{"compound": "clean Ge(001)-2×1", "system": "reaction GeH2(g) → GeH2* (addition to dangling bonds; the Ge atom bridges the two sites) at neighbouring atoms of two dimers in one row (bare Ge and bare Ge), 2.56 nm² cell", "method": "r2SCAN+rVV10", "length of the new Ge-Ge bond in the product (shorter of two) [Å]": 2.52, "length of the new Ge-Ge bond in the product (longer of two) [Å]": 2.53}